CoNb (#62) by MACE-MPA-0 (machine-learned potential) => volume 14.4 Å³ per atom